Computed values

With HSE06 ΔSCF on r2SCAN geometries, we obtain for underdense amorphous InGaZnO4 of density 4.75 g/cm³ (defect-free, melt-quenched sample 3) (remark: such values missed their lab check; a learned potential made the glass) a change in the mean binding-energy difference O 1s less In 3d (relative to crystalline In2O3) of 0.09 eV, a change in the mean binding-energy difference O 1s less Ga 2p (relative to crystalline β-Ga2O3) of -0.29 eV and a change in the mean binding-energy difference O 1s less Zn 2p (relative to crystalline ZnO) of -0.36 eV.